First-principles data

At the transition-state theory on ωB97M-V//r2SCAN+rVV10 level, the reaction MoOCl4 → MoOCl3* + Cl* on dried amorphous SiO2, with strained, exposed Si and 1.4 free OH per nm² (1.45 nm² cell, gas at 10 Pa) (remark: r2SCAN+rVV10 missed its lab check on sticking probabilities; a higher saddle may lie on the way; an upper limit; no saddle was found; one patch of a glass that a learned potential made; the slab has a lower form) shows a log10 of the site-normalised net rate (s⁻¹) at 150 °C, parallel reactions not considered of 4.2, a log10 of the site-normalised net rate (s⁻¹) at 250 °C, parallel reactions not considered of 4.2, a log10 of the site-normalised net rate (s⁻¹) at 350 °C, parallel reactions not considered of 4.1 and a log10 of the site-normalised net rate (s⁻¹) at 450 °C, parallel reactions not considered of 4.1.
According to transition-state theory on r2SCAN+rVV10, the reaction [C6H5N]H* + Hf(OtBu)4 → [C6H5N]Hf(OtBu)3* + tBuOH (Hf(OtBu)4 = tetrakis(tert-butoxo)hafnium) at a full inhibitor layer of aniline (bound by aniline → C6H6N* + ½ H2; 1.9 per nm²) on clean (0001) facet of Ru (lateral cell area 1.57 nm², under 10 Pa of gas) (remark: not checked against measurements; with estimated vibrations) has a log10 of the site-normalised net rate (s⁻¹) at 150 °C, parallel reactions not considered of 0.7, a log10 of the site-normalised net rate (s⁻¹) at 250 °C, parallel reactions not considered of -0.2 and a log10 of the site-normalised net rate (s⁻¹) at 350 °C, parallel reactions not considered of -0.8.
At the transition-state theory on r2SCAN+rVV10 level, the reaction O-H* + HfCp(NMe2)3 → O-Hf(C5H5)(NMe2)2* + HNMe2 (HfCp(NMe2)3 = (cyclopentadienyl)tris(dimethylamido)hafnium) at a full inhibitor layer of (dimethylamino)trimethylsilane (bound by SiMe3(NMe2) + H* → SiC3H9* + C2H7N; 2.5 per nm²), less one molecule per cell, on amorphous HfO2 with 6.7 OH per nm² (1.19 nm² cell, gas at 10 Pa) (remark: not checked against measurements; one patch of a glass that a learned potential made; with estimated vibrations) shows a log10 of the site-normalised net rate (s⁻¹) at 150 °C, parallel reactions not considered of -3.4, a log10 of the site-normalised net rate (s⁻¹) at 250 °C, parallel reactions not considered of -4.2 and a log10 of the site-normalised net rate (s⁻¹) at 350 °C, parallel reactions not considered of -4.7.
At the transition-state theory on r2SCAN+rVV10 level, the reaction N-H* + Ta(NtBu)(NMe2)3 → N-Ta(NtBu)(NMe2)2* + HNMe2 (Ta(NtBu)(NMe2)3 = (tert-butylimido)tris(dimethylamido)tantalum) on amorphous Si3N4 surface with 4.3 NH2 nm⁻² and 4.3 NH nm⁻² (lateral cell area 1.16 nm², under 10 Pa of gas) (remark: this method missed its lab check on sticking probabilities; crowded by its periodic images; its edge-sharing tetrahedra may be unusually reactive; one patch of a glass that a learned potential made; the slab has a lower form) shows a log10 of the site-normalised net rate (s⁻¹) at 150 °C, parallel reactions not considered of 3.0, a log10 of the site-normalised net rate (s⁻¹) at 250 °C, parallel reactions not considered of 1.6, a log10 of the site-normalised net rate (s⁻¹) at 350 °C, parallel reactions not considered of 0.7 and a log10 of the site-normalised net rate (s⁻¹) at 450 °C, parallel reactions not considered of 0.0.